Computed values

compound & space group & system & functional & remark & result \\
\hline
Tl$_2$MgZnH$_6$ (thallium magnesium zinc hydride) & Fm$\bar{3}$m & +0.8% biaxial strain in the (110) plane & LDA & doubtful & harmonic mean of the directional hole effective masses 0.676 m0 \\
AgNbO$_2$S & Ima2 & - & SevenNet-l3i5 (machine-learned potential) & - & formation enthalpy -1.37 eV/atom \\
PtV$_2$P$_2$Br$_2$ & C2/m & -2% uniaxial strain along [100] & SevenNet-l3i5 (machine-learned potential) & - & average volume per atom 19.6 Å³ per atom \\
In2Si2O7 & C2/m & +2% biaxial strain in the (001) plane, other dimensions held & PET-MAD-S 1.6 (machine-learned potential) & - & strain-induced change in total energy 10.52 meV atom⁻¹; mean biaxial stress (tension positive) 6.747 GPa \\
Ba$_2$SnTiO$_6$ (barium tin titanium oxide) & Fm$\bar{3}$m & +1% biaxial strain in the (001) plane & PET-OMat-S+D3(BJ) (machine-learned potential) & - & strain-induced change in total energy 2.367 meV atom⁻¹; mean biaxial stress (tension positive) 2.769 GPa \\
hexagonal dieuropium trioxide & - & on the lattice of Pr2O3 & r2SCAN & - & total magnetic moment per atom 2.40 μB/atom \\
MgZn3O4 & P3m1 & -1% biaxial strain in the (0001) plane & PBE & - & lattice constant a 3.260 Å; unit cell dimension c 10.62 Å; theoretical density 4.833 g/cm³; ⟨d$_{NN}$⟩ 1.991 Å; distance from magnesium to the closest atom in its first coordination shell 1.975 Å; maximum distance from Mg to its first-shell neighbors 1.994 Å \\
SnF$_2$Br$_2$ & Cmmm & -2.4% biaxial strain in the (010) plane & GLLB-SC & - & conduction-band effective mass 0.45 m0 \\